HSE06 gives Ta2TiSiC4 (P3m1) (P3m1-type order, 10% pairs of dissimilar atoms) (remark: doubtful: it includes the strain energy of another functional's geometry) an E − E(P3m1 order, 40% unlike pairs) of 0.241 meV/atom.